Calculated properties

* BeHgS3Zn (Imm2), (100) surface plane, 7.4 Å film: HSE06 γ_surf 0.34 J/m2
* AlGaS2Se (Cm), (010) surface plane, 5.6 Å film: r2SCAN (remark: doubtful: the cells may differ in a second way, such as a distortion that only some of them made, so their differences needn't come from the stated change) γ_surf 0.53 J/m2
* Y5S6 (C2/m), (010) surface, 5.8 Å film: r2SCAN γ_surf 1.53 J/m2
* InMgPt (F-43m), (110) surface plane, 11.1 Å film: HSE06 (remark: doubtful: it includes the strain energy of another functional's geometry) γ_surf 0.94 J/m2
* Ge2V3W3 (R32), (10-10) surface plane, 5.9 Å film: r2SCAN γ_surf 2.76 J/m2
* OZr3 (R-3c), (10-10) surface plane, 4.8 Å film: r2SCAN γ_surf 1.89 J/m2
* Co3Si (Pmmn), (100) surface plane, 5.9 Å film: PBEsol γ_surf 2.22 J/m2
* CoNiPt2 (R-3m), (11-20) surface plane, 12.0 Å film: PBEsol γ_surf 2.41 J/m2